{"formula": "Ta-site V in amorphous TaB2", "case": "site-averaged", "xc": "r2SCAN meta-GGA", "remark": "not checked against measurements; a learned potential made the glass; sites were chosen for an easy hop of the host's atom", "defect-pair binding energy with a neighbouring V_Ta (positive: attractive, negative: repulsive) [eV]": -0.17, "migration barrier into a neighboring Ta vacancy [eV]": 1.22, "vacancy-hop activation energy relative to Ta self-diffusion (migration barrier difference minus binding energy) [eV]": -0.50}
{"formula": "hydroxylated (101) face of α-cristobalite SiO2 with 4.9 OH nm⁻² present as single silanols", "case": "band of the Ru-C stretch of CH bonded to two C and Ru (mixed with the skeletal bend at C bonded to three C and Ru; skeletal bend at Ru bonded to five C and two O; one mode per cell) at the reacting site after the step O-H* + Ru(EtCp)(dmpd) → O-Ru(dmpd)* + EtCpH (dmpd = 2,4-dimethylpentadienyl), cell area 1.6 nm²", "xc": "r2SCAN+rVV10", "remark": "the product may have lower forms", "average interatomic distance in the bonds that stretch [Å]": 2.137, "Cartesian interatomic force constant along the bond [eV/Å²]": 8.6, "proportion of the band due to the named motion [%]": 31}
{"formula": "Ti5Si3", "sg": "P6_3/mcm, hexagonal", "case": "substitutional Si on the Ti sublattice paired with a single Ti vacancy", "xc": "RPBE", "remark": "the same calculation in r2SCAN missed its lab check on diffusion in compounds; a lower path may exist; uses lower magnetic states in which it wasn't relaxed; the path runs obliquely to this direction", "Em along c [eV]": 1.64, "Q∥c (formation plus migration), stoichiometric crystal at 300 °C [eV]": 7.31}
{"formula": "alpha-quartz GeO2", "case": "Al_Ge-N_O, minimum-energy configuration at every charge state", "xc": "HSE06 hybrid DFT", "remark": "the pair may not be bound; not checked against measurements", "relaxation volume ΔV_rel of the -1 charge state, Fermi energy at the valence band edge [Å3]": 6.5, "relaxation volume at charge -1, Fermi level at the bottom of the conduction band [Å3]": -2.5}
{"formula": "a-InGaZnO (In:Ga:Zn = 1:2:1)", "case": "O atom (bonded to 1 In and 2 Ga; 3.77 Å from the defect) at an O vacancy (charge +2; the missing O was bonded to 1 In and 2 Ga; nearest metals Ga at 2.0 Å, In at 2.4 Å, Ga at 3.0 Å, Ga at 3.1 Å and Ga at 3.2 Å)", "xc": "r2SCAN meta-GGA", "remark": "such values missed their lab check; a learned potential made the glass", "NQCC C_Q for ¹⁷O [MHz]": 4.27, "quadrupole asymmetry parameter η": 0.48}
{"formula": "Ir", "sg": "Fm-3m", "case": "randomly placed Rh atoms on Ir sites, 25.0 per 100 lattice sites", "xc": "GGA-PBEsol", "crystallographic density Dx [g cm⁻³]": 20.3, "ΔV/V0 vs. the defect-free crystal with equal site count (uncertainty ≥ 0.5 percentage points) [%]": -1.2}
{"formula": "inward diffusion of N at the Rh(100) surface", "case": "the most weakly bound atom of an adsorbed layer of 5.2 N atoms/nm² (3 per cell), with the others left on the surface, from its most stable site on the surface to that up to 2.15 Å deep", "xc": "rev-vdW-DF2 + harmonic transition-state theory", "remark": "not checked against measurements", "log₁₀ rate constant (s⁻¹) at 200 °C": -3.5, "log₁₀ rate constant (s⁻¹) at 300 °C": -0.7, "log₁₀ rate constant (s⁻¹) at 400 °C": 1.3}
{"formula": "O vacancy close to the o-Hf0.5Zr0.5O2(100)/a-Al2O3 heterointerface", "case": "3.9 Å deep in the a-Al2O3 layer measured from interface 2, bonded to 3 Al", "xc": "r2SCAN meta-GGA", "remark": "one site in one model; a nearby site is lower; a lower state of another sort isn't counted; includes a wider rearrangement of the stack; not converged with the cell's size; a lower structure may be missing; the same calculation in HSE06 missed its lab check", "effective correlation energy U for defect charge q = +1 [eV]": -1.32}
{"formula": "theta-Al2O3", "case": "Si_Al-Si_Al, charge +1, spin 1/2, on the Al site with 4 O at a mean 1.77 Å and the Al site with 4 O at a mean 1.77 Å, about Cs symmetry, nucleus: Al with 6 O at 1.86 to 2.06 Å, 3.43 Å from the atom with the most spin, mean of 2 alike", "xc": "r2SCAN on HSE06 geometries", "remark": "this charge is never the stable one; the isotropic part lacks core polarization", "a_iso(²⁷Al) [MHz]": 21.1, "axial part b of the aluminum-27 hyperfine interaction (A∥ = A_iso + 2b) [MHz]": 1.35}
{"formula": "Si", "case": "Al_Si-C_i, net magnetization 1 μB (q = 0), 0 μB (q = -1), metastable geometry for q = 0", "xc": "DD-r2SCAN", "generalised configuration coordinate offset ΔQ between the 0 and -1 charge states [amu^½ Å]": 0.90, "max. atomic displacement, 0/-1 [Å]": 0.10}
{"formula": "oxygen vacancy in amorphous In–Mg–Zn–O (In:Mg:Zn = 3:1:2)", "xc": "DD-PBE0", "remark": "a learned potential made the glass; leaves out levels buried in the valence band; some of its traps are shallow in r2SCAN, and may ionise in a larger cell", "standard deviation over sites of the occupied Kohn-Sham defect level, charge 0 [eV]": 0.37}
{"formula": "Co-for-Si substitutional defect at the coincidence heterointerface between C54 TiSi2(001) and Ti-terminated TiN(111)", "case": "lowest-energy site, 1.38 nm² per solute atom, 7:19 surface-cell supercell match, 4.2° in-plane twist, strain of -3.1% and -3.6% applied to TiN, a < b < c", "xc": "r2SCAN meta-GGA", "remark": "an idealized interface, with no sites tried inside the TiN; the host has moments that may be an artifact; the interface was relaxed in a higher electronic state", "shortest Co-Si distance from the solute [Å]": 2.23, "shortest Co-Ti distance from the solute [Å]": 2.52, "Hirshfeld-partitioned magnetic moment of solute Co [μ_B]": 0.00, "site volume of the Co solute from Voronoi tessellation [Å3]": 12.4}
{"formula": "chromium atom replacing aluminum at the Σ3 [1-10](111) symmetric tilt grain boundary in RhAl of CsCl type", "case": "1 solute atom per 0.61 nm²", "xc": "r2SCAN meta-GGA", "remark": "not checked against measurements; the fracture surfaces are metastable", "ΔW_sep per solute atom (Rice-Wang), solute at the most stable site of either fracture surface, negative for embrittlement [eV]": -0.37, "change in work of separation per unit area (solute at its most stable site on either fracture surface) [J/m²]": -0.10, "energy to transfer the solute from a substitutional site in bulk RhAl to its most stable site on either fracture surface [eV]": -0.34}
{"formula": "homogeneous gas reaction in which ZrCl4 and GeH4 swap ligands to yield ZrHCl3 and GeH3Cl", "xc": "CCSD(T)//ωB97X-D3(BJ)", "remark": "not checked against measurements", "enthalpy of reaction at 298 K [kJ/mol]": 138.7}
{"formula": "β-Ga2O3", "case": "N_O-Zn_Ga, charge +3, at a 4-fold site of Ga and a 3-fold site of O, C1 but nearly Cs symmetry, local vibrational mode: the highest of 2", "xc": "HSE06 at r2SCAN's lattice", "remark": "its lab check passed, but had no case like this", "vibrational frequency in the harmonic approximation [cm^-1]": 1106}
{"formula": "β-Ga2O3 (space group C2/m) doped with 6.3×10²⁰ cm⁻³ B substituting for 1.67% of the Ga", "case": "neutral impurity under periodic boundary conditions, site surrounded by 4 O, site-symmetry group m (Cs), cell held at the undoped r2SCAN lattice, without spin-orbit coupling", "xc": "r2SCAN meta-GGA", "remark": "not checked against measurements; another form is close in energy, and other methods may prefer it", "calculated VBM-referenced mean energy of the in-gap impurity band (IB) [eV]": 0.13, "calculated lower edge of the in-gap impurity band relative to the VBM [eV]": 0.11, "calculated in-gap impurity band top (VBM = 0) [eV]": 0.14, "fractional occupation of the impurity band in the band gap [%]": 100, "B character of the in-gap impurity band [%]": 0.0, "contribution of the atoms neighboring B to the in-gap impurity band [%]": 52}
{"formula": "hydroxylated wurtzite-phase ZnO(0001) surface, with 5.6 bridging OH per nm²", "case": "reaction O-H* + SiCl4 → O-SiCl3* + HCl (first ligand exchange), 1.08 nm² supercell", "xc": "r2SCAN+rVV10", "remark": "this method missed its lab check on barriers; the polar slab has an unscreened field; the products lie above the transition state; the saddle covers only part of the step", "E_act (adsorbed reactants → TS) [eV]": 0.46, "relative energy of the TS (separated reactants = 0) [eV]": -1.39}
{"formula": "h-BN", "sg": "P6_3/mmc, hexagonal", "case": "Be_B-C_N, at the measured lattice, charge 0, spin 1, about C2v symmetry, nucleus: B with 3 N at 1.42 to 1.47 Å, 4.02 Å from the atom with the most spin, mean of 2 alike", "xc": "DD-PBE0 on HSE06 geometries", "remark": "the ground state is unsure", "a_iso(¹¹B) [MHz]": 3.62, "axial part b of the boron-11 hyperfine tensor (where A∥ = a + 2b) [MHz]": 0.92, "e²qQ/h for ¹¹B [MHz]": 3.69, "∫(ρ↑ − ρ↓) dV over the atom's Voronoi cell [electrons]": 0.008}
{"formula": "tetragonal PbTiO3", "sg": "P4mm", "case": "Ag on Pb's site, with the pure elements as reservoirs", "xc": "r2SCAN with HSE06 band edges", "remark": "not checked against measurements", "defect formation energy E^f for a mid-gap Fermi level [eV]": 2.07, "equilibrium charge state for a mid-gap Fermi level [e]": -1}
{"formula": "otherwise clean Ge(001)-2×1", "case": "reaction SnH2* → SnH* + H* (decomposition of an adsorbed fragment; the group's H moves to a surface Ge atom that is bonded to its site) bridging neighbouring atoms of two dimers in one row (Ge and Ge), 2.56 nm² cell", "xc": "r2SCAN+rVV10", "remark": "a state with two lone dangling bonds may have a lower, spin-polarized form; the surface rearranged as it relaxed", "H–Ge distance for the bond formed in the reaction, in the product [Å]": 1.54}
{"formula": "V_O–2H complex near the SiO2/GaN(1-100) interface", "case": "0.7 Å deep in a-SiO2, measured from interface 1", "xc": "HSE06 hybrid DFT", "remark": "one site in one model; not checked against measurements", "binding energy (positive if bound) relative to 2 separate atoms of interstitial H 4.6 Å into the amorphous SiO2 (Fermi level at the CBM of GaN) [eV]": 1.61}
{"formula": "amorphous In-Ga-Zn oxide (In:Ga:Zn = 3:2:1)", "case": "In atom (bonded to 6 O at 2.10 to 2.22 Å), defect-free, quenched sample 7", "xc": "r2SCAN meta-GGA", "remark": "such values missed their lab check, which had only other elements; a learned potential made the glass; the sign means little, as η is near 1", "¹¹⁵In quadrupole coupling C_Q (eQV_zz/h) [MHz]": -127, "quadrupole asymmetry parameter η": 0.96}
{"formula": "N2H4* → 2 NH2* step on Mo(110) bearing an adlayer of 2.7 N(CH3)2/nm²", "case": "surface cell area 1.12 nm²", "xc": "r2SCAN+rVV10//rev-vdW-DF2", "remark": "the same calculation in rev-vdW-DF2 missed its lab check on clean surfaces' barriers", "activation barrier relative to the adsorbed reactant [eV]": 0.25, "transition-state energy relative to the separately adsorbed products [eV]": 3.39, "difference in gas-referenced transition-state energy between the covered and clean surfaces (covered − clean) [eV]": 0.29}
{"formula": "amorphous indium gallium oxide with an atomic In:Ga ratio of 1:5", "case": "Ga atom (bonded to 4 O; 3.42 Å from the defect) at an O vacancy holding one H (charge +1; as H on metal; the missing O was bonded to 3 Ga; nearest metals Ga at 1.9 Å, Ga at 2.2 Å, Ga at 2.5 Å, Ga at 3.4 Å and Ga at 3.4 Å)", "xc": "r2SCAN meta-GGA", "remark": "not checked against measurements; a learned potential made the glass; includes a lasting rearrangement of the glass; without the cell's charged background, about 0.2 eV higher per unit of positive charge; with the core hole its sign may differ", "initial-state Ga 1s binding energy relative to the average for gallium in the defect-free film [eV]": 0.05, "defect-induced initial-state shift in the Ga 1s binding energy of the same atom [eV]": 0.17}